At the LDA level, Ga2GeSiO7 in Cm shows a volume of 10.5 Å³ per atom.
At the r2SCAN+rVV10 level, lithium bismuthate (LiBiO3) in R-3c (remark: doubtful) shows a mh* (harmonic average over directions) of 2.891 mₑ.
At the LDA level, Pb2NbTiO6 in P4/mmm (biaxial ε∥ = +1.2%, (110) plane) shows a lattice strain Δd/d0 of the (110) planes of -1.213 %.
According to GGA-PBE, Sc7GaN8 in C2/m has a ρ of 4.563 g/cm^3, a mean nearest-neighbor separation of 2.232 Å, a cell parameter a of 10.50 Å, a unit-cell edge length b of 3.174 Å, a unit-cell edge length c of 11.00 Å and an angle between the a and c axes of the conventional cell of 99.63 °.
At the GGA-PBEsol level, Ba3ZrPb2O9 in P4/mmm (remark: doubtful) shows a DOS within ~0.4 eV of EF of 0.051 states/eV per atom.
According to LDA, PtNi3Ge2Si2 in Pm (at p = 3 GPa) has a DOS within ~0.2 eV of EF of 0.295 states/eV per atom.
According to GGA-PBEsol, AlBiO4 in P3121 has a volume of 15.3 Å³ per atom.
According to PBE+U, Li4FeF7 in F-43m has a largest atomic spin magnetic moment of 4.450 μ_B.